First-principles data

Ni4 Ta1 Ti1 [F-43m, #216] by GGA-PBE => magnetic moment 0.1 Bohr magnetons per atom
Ag2NiGeO4 [Pc] by PBE+U => magnetic moment 0.2 Bohr magnetons per atom
Zr4NiP [P4/mcc] by GGA-PBE => magnetic moment 0.0 Bohr magnetons per atom
B2 Co1 Fe1 [Amm2, #38], +2% axial strain in the [100] direction by GGA-PBE => magnetic moment 0.2 Bohr magnetons per atom
In2V2O3S3 [C2], -0.8% biaxial strain in the (001) plane by GGA-PBE => magnetic moment 0.4 Bohr magnetons per atom
Mo2 Re1 Te8 Ti1 [Pmm2, #25] by GGA-PBE => magnetic moment 0.0 Bohr magnetons per atom
Fe6 Na1 O8 Y1 [R-3, #148] by PBE+U => magnetic moment 0.0 Bohr magnetons per atom
MnFe3 [P4/mmm] by GGA-PBEsol => magnetic moment 1.8 Bohr magnetons per atom
WNb2VO8 [Pm] by HSE => magnetic moment 0.2 Bohr magnetons per atom
CoPd2NiAl4 [I4mm] by r²SCAN+rVV10 => magnetic moment 0.2 Bohr magnetons per atom
Al2 La3 O9 Ru1 [P4/mmm, #123] by GGA-PBEsol => magnetic moment 0.0 Bohr magnetons per atom
Ba2 Fe3 O5 [P2/m, #10] by PBE+U => magnetic moment 0.0 Bohr magnetons per atom
Co4 Cu1 Ni3 [Pmmm, #47], +3% uniaxial deformation along [010], cell otherwise fixed by LDA => magnetic moment 1.1 Bohr magnetons per atom
Co1 Fe2 Rh1 [P4/mmm, #123], shear strain of +1.12% between the [100] and [001] directions by PW91 => magnetic moment 2.1 Bohr magnetons per atom
Al2 Co1 Cu2 [R3m, #160], -1% isotropic strain within the (0001) plane by GGA-PBE => magnetic moment 0.2 Bohr magnetons per atom
Pd3Ni4 [R-3m], spins ferromagnetic by r²SCAN => magnetic moment 0.6 Bohr magnetons per atom
Ni3 Pt1 [Cmmm, #65], shear strain of +4.5% between the [010] and [100] directions by SCAN => magnetic moment 0.7 Bohr magnetons per atom [lab value: unstrained Ni0.75Pt0.25 (alloy): saturation moment per atom = 0.44 μB]
MnO (manganese(II) oxide) [R-3m, #166] by SCAN => magnetic moment 0.0 Bohr magnetons per atom
LaVO$_{3}$ (lanthanum vanadite) [Imma, #74], in the unit cell of YVO$_{3}$ by GGA-PBE => magnetic moment 0.4 Bohr magnetons per atom
Bi1 Cr1 Mo1 Sb3 [Pm, #6], +2.4% uniaxial deformation along [100], cell otherwise fixed by PW91 => magnetic moment 0.8 Bohr magnetons per atom
Mg2 Ni2 O9 Ta2 [P-3c1, #165] by PBE+U => magnetic moment 0.0 Bohr magnetons per atom
filled skutterudite NaFe$_{4}$Sb$_{12}$ by r²SCAN => magnetic moment 0.2 Bohr magnetons per atom
Co2 Cr1 Cu1 O4 [C2/m, #12] by GGA-PBEsol => magnetic moment 0.5 Bohr magnetons per atom
Cr1 Hf2 N4 Ti1 [P2/m, #10], -1.5% isotropic strain within the (100) plane by GGA-PBE => magnetic moment 0.1 Bohr magnetons per atom